Simulation summary

LDA on r²SCAN+rVV10 geometries gives a free-standing (001) film of 6 cation layers cut from brookite (Pbca) TiO2 (indexed on a 9.2 × 5.4 × 5.1 Å cell, with 2 HF taken up on each face per 50 Å² cell) (remark: not checked against measurements; these methods wrongly put other TiO2 phases below rutile) an E_rel (refs. bulk P42/mnm rutile and free HF, 0 K) of -31.4 meV per cation and an E_bulk(parent crystal) − E_bulk(rutile, P42/mnm) of -31.7 meV per cation.